{"formula": "the gas-phase ion-pair formation e⁻ + Pd(O2CH) → Pd⁺ + O2CH⁻ + e⁻", "xc": "ωB97M-V//ωB97X-D3(BJ)", "remark": "not checked against measurements", "thermochemical threshold energy at 0 K [eV]": 7.68}
{"formula": "transfer of one hydrogen atom from adsorbed MoO(OH)N to the Mo/N-terminated β-Mo₂N(001) surface to leave adsorbed MoO₂N", "xc": "rev-vdW-DF2", "remark": "this method missed its lab check", "activation barrier from the adsorbed reactant [eV]": 1.14}
{"formula": "methylated amorphous SiO₂ as a model for SiOCH, with 2.8 Si–CH₃ nm⁻² and 1.4 OH nm⁻²", "case": "NH3 adsorbed on a full inhibitor layer of acetic acid (bound by AcOH + OH* → C2H3O2* + H2O; 0.7 per nm²), at a gas pressure of 10 Pa, in a 1.45 nm² simulation cell", "xc": "transition-state theory on HSE06-D3(BJ)//r2SCAN+rVV10", "remark": "r2SCAN+rVV10 missed its lab check on layers' densities and losses; one patch of a glass that a learned potential made; the slab may have a lower form", "log10 of the equilibrium fractional coverage by the intact molecule, ignoring reactions (250 °C)": -10.0}
{"formula": "Ni segregated at the Σ3 (112)[11̄0] symmetric tilt grain boundary in fcc Cu", "case": "0.63 nm² per solute atom", "xc": "GGA-PBEsol", "remark": "the same calculation in r2SCAN missed its lab check", "segregation energy from a substitutional site in bulk Cu (negative if bound) (most stable site) [eV]": -0.01}
{"formula": "perovskite SrTiO3 with 1 La for Sr and 1 Na for Sr in 4 formula units", "case": "lowest arrangement found, stress-free, space group P1", "xc": "r2SCAN+rVV10", "remark": "not checked against measurements; its symmetry isn't settled", "share of O in the valence band edge": 0.98, "share of Ti in the conduction band edge": 0.93}
{"formula": "polar o-phase (Pca21) Hf₀.₅Zr₀.₅O₂ (101) film with 4 layers of metal ions and vacuum on both sides", "case": "[001] polar axis, Hf and Zr on alternating atomic planes, adsorption of 3 H₂O per face plus transfer of 1 H⁺ from the positive to the negative face in each 37 Å² cell", "xc": "r2SCAN+rVV10", "remark": "not checked against measurements", "mean bond length of O bound to 3 cations (at the polarization's negative face) [Å]": 2.12, "mean Bader charge of O bound to 3 cations (at the polarization's negative face) [e]": -1.32, "mean bond length of OH bound to 1 cation (at the polarization's negative face) [Å]": 2.20, "mean Bader charge of OH bound to 1 cation (at the polarization's negative face) [e]": -0.70, "mean bond length of OH bound to 2 cations (at the polarization's negative face) [Å]": 2.21, "mean Bader charge of OH bound to 2 cations (at the polarization's negative face) [e]": -0.71}
{"formula": "gas-phase reaction TiCp(OMe)3 + HF → TiF(OMe)3 + CpH", "xc": "transition-state theory on ωB97M(2)//PBE0-D3(BJ)", "remark": "not checked against measurements; the barrier from the reactants' complex may be much higher", "log10 of the rate per molecule in s⁻¹ under 100 Pa of the co-reactant (200 °C)": -3.7, "log10 of the rate per molecule in s⁻¹ under 100 Pa of the co-reactant (300 °C)": -2.6, "log10 of the rate per molecule in s⁻¹ under 100 Pa of the co-reactant (400 °C)": -1.8}
{"formula": "the gas-phase dissociative electron attachment e⁻ + HfCp2 → HfCp⁻ + Cp", "xc": "r2SCAN-D4//ωB97X-D3(BJ)", "remark": "not checked against measurements; a ground state's spin is unsure", "thermochemical threshold energy at 0 K [eV]": 4.12}
{"formula": "amorphous Ga₂O₃", "case": "Ga atom (neighbours O at 1.84, 1.90, 1.93 and 2.03 Å; nearest metal Ga at 3.11 Å; 1.94 Å from the defect) at an O vacancy holding one H (charge 0; as H on metal; the missing O was bonded to 3 Ga; nearest metals Ga at 1.8 Å, Ga at 1.8 Å, Ga at 1.9 Å, Ga at 3.1 Å and Ga at 3.7 Å)", "xc": "r²SCAN", "remark": "not checked against measurements; a learned potential made the glass; this method's Ga and In couplings were 30 to 70% too small in two measured radicals; the isotropic part lacks core polarization; this form is never the stable one in HSE06", "isotropic ⁶⁹Ga hyperfine coupling [MHz]": 60.0, "principal ⁶⁹Ga hyperfine value (smallest in size) [MHz]": 57.0, "principal ⁶⁹Ga hyperfine value (middle in size) [MHz]": 57.6, "principal ⁶⁹Ga hyperfine value (largest in size) [MHz]": 65.4}
{"formula": "gaseous GeH3(NMe2)", "case": "name: (dimethylamino)germane", "xc": "binary-encounter-Bethe (BEB) theory on Hartree-Fock orbitals with an ωB97M-V threshold", "remark": "not checked against measurements", "electron-impact ionization rate coefficient (Maxwellian electrons, kT = 2 eV) [m³/s]": 4e-16, "electron-impact ionization rate coefficient (Maxwellian electrons, kT = 3 eV) [m³/s]": 2.8e-15, "electron-impact ionization rate coefficient (Maxwellian electrons, kT = 5 eV) [m³/s]": 1.7e-14, "electron-impact ionization rate coefficient (Maxwellian electrons, kT = 10 eV) [m³/s]": 8.6e-14}
{"formula": "AlHf", "sg": "No. 63", "case": "Hf on Al's site paired with one Al vacancy", "xc": "r²SCAN", "remark": "this method missed its lab check on diffusion in compounds; uses lower magnetic states in which it wasn't relaxed", "effective formation energy (stoichiometric crystal at 300 °C) [eV]": 3.38}
{"formula": "TiSi₂(001) (Strukturbericht C54, clean surface)", "case": "surface Ti atom (bonded to 7 Si, and to Cl and Al of the adsorbate; 0.1 Å above the adsorbate-free surface's top heavy atom) beside reacted AlCl3 (inserted into a surface bond), surface coverage 0.64 nm⁻²", "xc": "PBEsol ΔSCF on r2SCAN+rVV10 geometries", "remark": "its lab check passed, but had no case like this; the thin slab distorts; the surface is metastable, as it has a lower form; other products may be lower", "core-level Ti 2p3/2 binding-energy shift (relative to the substrate's own line) [eV]": 0.57}